Co₅Mo (Cmmm)
functional: MACE-MPA-0 (machine-learned potential)
bulk elastic modulus: 206 GPa

Li2MgZrSeS3 (Pm)
functional: DFT (PBEsol)
bulk elastic modulus: 54 GPa

NbRh₃ (P6₃/mmc)
functional: DFT (PBEsol)
bulk elastic modulus: 282 GPa

IrS₂Tl (P6₃/mmc), fixed CsIrS₂ cell
functional: hybrid DFT (HSE06)
bulk elastic modulus: 52 GPa

CoNi₄Ru₃ (Cmm2)
functional: PET-OMat-S (machine-learned potential)
bulk elastic modulus: 211 GPa

C₁₄H₄Br₆N₄ (P-1)
functional: r²SCAN+D3(BJ)
bulk elastic modulus: 13 GPa

MgSe₂Zn (P4/mmm)
functional: SevenNet-0 (machine-learned potential)
bulk elastic modulus: 67 GPa

CSiWZr (R3m)
functional: MACE-MPA-0 (machine-learned potential)
bulk elastic modulus: 128 GPa

NbMnPd6 (P4/mmm), at 10 GPa
functional: SevenNet-l3i5 (machine-learned potential)
bulk elastic modulus: 204 GPa

K₂O₆RuSc (Fm-3m)
functional: MACE-MPA-0 (machine-learned potential)
bulk elastic modulus: 123 GPa

Cs₃HO₄S (P-43m)
functional: DFT (r2SCAN)
bulk elastic modulus: 22 GPa

BaCu₂Pt₃ (P6/mmm)
functional: MACE-MPA-0 (machine-learned potential)
bulk elastic modulus: 115 GPa

Au2ZnGa3 (Pn-3m)
functional: MACE-MPA-0 (machine-learned potential)
bulk elastic modulus: 71 GPa

CaAs4 (P21/c)
functional: DFT (r2SCAN)
bulk elastic modulus: 42 GPa

CuSr₅ (P4/mmm)
functional: DFT (PBEsol)
bulk elastic modulus: 16 GPa

Ge₂HfO₈Si (Pmmm), fixed Ge₂TiSiO₈ cell
functional: MACE-MPA-0+D3(BJ) (machine-learned potential)
bulk elastic modulus: 300 GPa

MnFeCo4Ga2 (R-3m), R-3m order with 50% unlike pairs
functional: MACE-MPA-0 (machine-learned potential)
bulk elastic modulus: 177 GPa

ZrMoCN (P3m1)
functional: PET-OMat-S (machine-learned potential)
bulk elastic modulus: 258 GPa

Fe2SnSi (P4/mmm), on the lattice of Fe2GaSi
functional: MACE-MPA-0 (machine-learned potential)
bulk elastic modulus: 359 GPa

In₂SSnTe₂ (P3m1)
functional: hybrid DFT (HSE06)
remark: doubtful: it relaxed to a cell whose proportions differ from the given one's by over 8%
bulk elastic modulus: 31 GPa

SrTiP2O8 (P-3m1)
functional: MACE-MPA-0+D3(BJ) (machine-learned potential)
bulk elastic modulus: 78 GPa

Os₂Sc (Fd-3m), fixed NpOs₂ cell
functional: DFT (PBEsol)
bulk elastic modulus: 199 GPa

ZrSeTe (C2/m)
functional: rVV10
bulk elastic modulus: 30 GPa

Al₄AuCuY₆ (I4/mmm), fixed Sc₆CuAuAl₄ cell
functional: DFT (r2SCAN)
bulk elastic modulus: 142 GPa

In₂NaNi₂ (C2/m), fixed SrNi₂In₂ cell
functional: DFT (PBEsol)
bulk elastic modulus: 41 GPa

La₄P₂SbSe (P2/m)
functional: PET-OMAD-S (machine-learned potential)
bulk elastic modulus: 70 GPa

Al₂Ba₂InS₈V (P-42m)
functional: DFT (r2SCAN)
bulk elastic modulus: 33 GPa

Zr8Ru3Zn (P4/mmm)
functional: DFT (r2SCAN)
bulk elastic modulus: 132 GPa

AgCo₇Ta₄ (R-3m)
functional: EAM (force field)
bulk elastic modulus: 183 GPa

dicobalt boride (P6₃/mmc)
functional: DFT (r2SCAN)
bulk elastic modulus: 238 GPa

As₂MnPtSr (F222)
functional: MACE-MPA-0 (machine-learned potential)
bulk elastic modulus: 56 GPa

AlCo₂Rh₂Ti₂Zn (Imma)
functional: MACE-MPA-0 (machine-learned potential)
bulk elastic modulus: 199 GPa